Calculated properties

Within SevenNet-l3i5 (machine-learned potential), SnGeSeTe (P4mm) (+1.5% uniaxial deformation along [100]) is found to have an energy difference ΔE with respect to the unstrained lattice of 0.378 meV atom⁻¹ and a longitudinal stress in uniaxial tension (+) or compression (−) of 0.266 GPa.

W₃MoGe₃Si₅ (Cm) (-1.6% uniaxial deformation along [001]) was studied in CHGNet 0.3.0 (machine-learned potential), where its energy difference ΔE with respect to the unstrained lattice equals 0.931 meV atom⁻¹ and its longitudinal stress in uniaxial tension (+) or compression (−) equals -0.969 GPa.

Within DFT (PBEsol), BaB₆ (Pm-3m) (ε_biax = +3% in the (111) plane, all other strains zero) is found to have an energy difference ΔE with respect to the unstrained lattice of 21.33 meV atom⁻¹ and an average of the two in-plane principal stresses (tension taken as positive) of 9.857 GPa.

Co₅Ge₂Si₃ (C2/m) (-1.5% (001) biaxial strain) was studied in MACE-MPA-0 (machine-learned potential), where its energy difference ΔE with respect to the unstrained lattice equals 3.581 meV atom⁻¹ and its average of the two in-plane principal stresses (tension taken as positive) equals -3.621 GPa.

Within PET-OMAD-S (machine-learned potential), Cu3Ag3Sn2 (Pmm2) (-1% biaxial strain in the (001) plane) is found to have an energy difference ΔE with respect to the unstrained lattice of 1.075 meV atom⁻¹ and an average of the two in-plane principal stresses (tension taken as positive) of -1.337 GPa.

CrCTe (Pmn2₁) (+2% (010) biaxial strain) was studied in MACE-MPA-0 (machine-learned potential), where its energy difference ΔE with respect to the unstrained lattice equals 4.180 meV atom⁻¹ and its average of the two in-plane principal stresses (tension taken as positive) equals 2.181 GPa.

CuBi (P63/mmc) (+1.2% uniaxial strain along [1-100]) was studied in PET-MAD-S 1.6 (machine-learned potential), where its energy difference ΔE with respect to the unstrained lattice equals 0.694 meV atom⁻¹ and its longitudinal stress in uniaxial tension (+) or compression (−) equals 0.879 GPa.

LiAsF₆ (R-3) (ε_biax = +3% in the (10-10) plane, all other strains zero) was studied in CHGNet 0.3.0+D3(BJ) (machine-learned potential), where its energy difference ΔE with respect to the unstrained lattice equals 3.689 meV atom⁻¹ and its average of the two in-plane principal stresses (tension taken as positive) equals 1.544 GPa.